Calculated properties

[PBEsol] AlNiCoNb in P4̄3m: volume = 12.9 Å³/atom
[HSE06] Mo₄Ta₂Nb₃ in P3̄m1 (remark: doubtful): density of states within about 0.2 eV of the Fermi level = 0.599 states/eV per atom